Computed values

Task: estimate the HSE06 on r²SCAN geometries result for carbon interstitial at the Si-core 90-degree Shockley partial in cubic SiC in #216 (Burgers vector 1/6⟨112⟩, line along ⟨110⟩, glide plane (111), core structure: glide set, with the double-period reconstruction, one defect per 12.3 Å of line) (remark: not checked against measurements).
Answer: thermodynamically stable defect charge state at the core, midgap Fermi level 1 e, most stable charge state in the bulk with the Fermi level at mid-gap 1 e, Fermi level above the bulk VBM at which the defect at the core changes between charge states +2 and +1 0.89 eV, Fermi level above the bulk VBM at which the defect at the core changes between charge states +1 and 0 1.46 eV, Fermi level above the bulk VBM at which the defect at the core changes between charge states 0 and -1 1.97 eV and charge transition level ε(+2/+1) in the bulk, relative to the VBM 1.03 eV

Task: estimate the DD-PBE0 on r²SCAN geometries result for an extra Mn atom in organosilicate glass (SiCOH) with one methyl group to each Si (Fermi level at mid-gap) (remark: not checked against measurements; the glass is a bond-switching model; a higher charge may be more stable; no lower charge was tried).
Answer: ground-state charge state 2 e

Q: What does HSE06 on r²SCAN geometries give for an extra Ca atom in hydrogenated amorphous silicon, with 10% H (Fermi level at mid-gap) (remark: not checked against measurements; a learned potential made the glass; no lower charge was tried)?
A: The ground-state charge state is 0.00 e.

Task: estimate the r²SCAN+rVV10 on r²SCAN geometries result for a single La impurity atom in glassy SiOₓ with x = 1.75 (Fermi level at mid-gap) (remark: not checked against measurements; the glass is a bond-switching model).
Answer: ground-state charge state 1 e

Q: What does HSE06 on r²SCAN geometries give for an additional Ag atom in F-doped silica glass (SiOF) with 7% F (Fermi level at mid-gap) (remark: not checked against measurements; the glass is a bond-switching model)?
A: The ground-state charge state is 1 e.

Q: What does r2SCAN give for an extra Mo atom in OSG (SiCOH) in which one quarter of the bridges are CH₂ (Fermi level at mid-gap) (remark: not checked against measurements; the glass is a bond-switching model; no lower charge was tried)?
A: The ground-state charge state is 0.00 e.

Q: What does r²SCAN+rVV10 on r²SCAN geometries give for an extra Ti atom in organosilicate glass (SiCOH) with one methyl group to each Si (Fermi level at mid-gap) (remark: not checked against measurements; the glass is a bond-switching model; a higher charge may be more stable; no lower charge was tried)?
A: The ground-state charge state is 1 e.

Q: What does DD-PBE0 on r²SCAN geometries give for a single Fe atom inserted into an amorphous SiCN:H network with 39 at.% H (Fermi level at mid-gap) (remark: not checked against measurements; the glass is a bond-switching model)?
A: The ground-state charge state is 0.00 e.

Q: What does HSE06 on r²SCAN geometries give for titanium on the indium sublattice at the In-core 30° Shockley partial dislocation in cubic InP in #216 (Burgers vector 1/6⟨112⟩, line along ⟨110⟩, glide plane (111), core structure: glide set, with its core atoms paired along the line, one defect per 16.7 Å of line) (remark: not checked against measurements)?
A: The thermodynamically stable defect charge state at the core, EF at 65% of the band gap above the VBM is 0.00 e, the ground-state charge of the defect in bulk material away from the dislocation, Fermi level 65% of the gap above the valence band edge is 0.00 e, the Fermi level above the bulk VBM at which the defect at the core changes between charge states +1 and 0 is 0.86 eV and the charge transition level ε(+1/0) in the bulk, relative to the VBM is 0.59 eV.

Task: estimate the HSE06 on r²SCAN geometries result for interstitial Mo in the core of the full 60° dislocation of cubic Si in #227 (Burgers vector 1/2⟨110⟩, line along ⟨110⟩, glide plane (111), core structure: glide set, with a 5/7 ring and its core atoms paired along the line, one defect per 15.4 Å of line) (remark: not checked against measurements).
Answer: thermodynamically stable defect charge state at the core, midgap Fermi level 0.00 e, most stable charge state in the bulk with the Fermi level at mid-gap 0.00 e, Fermi level above the bulk VBM at which the defect at the core changes between charge states +1 and 0 0.44 eV and charge transition level ε(+1/0) in the bulk, relative to the VBM 0.31 eV

Q: What does PBEsol on r²SCAN geometries give for a single Mn atom inserted into an amorphous SiCN:H network with 39 at.% H (Fermi level at mid-gap) (remark: not checked against measurements; the glass is a bond-switching model; no lower charge was tried)?
A: The ground-state charge state is 0.00 e.

Q: What does r²SCAN+rVV10 on r²SCAN geometries give for interstitial Mg in amorphous Si₄O₅N₂ (Fermi level at mid-gap) (remark: not checked against measurements; a learned potential made the glass; no lower charge was tried)?
A: The ground-state charge state is 0.00 e.

Q: What does r2SCAN give for interstitial Zr in amorphous Si₃N₄ (Fermi level at mid-gap) (remark: not checked against measurements; a learned potential made the glass; no lower charge was tried; the guest binds to a flaw of the glass in some cells)?
A: The ground-state charge state is 0.00 e.

Task: estimate the DD-PBE0 on r²SCAN geometries result for an extra Bi atom in porous OSG (SiCOH) with CH3:Si = 2:3 (Fermi level at mid-gap) (remark: not checked against measurements; the glass is a bond-switching model).
Answer: ground-state charge state 0.00 e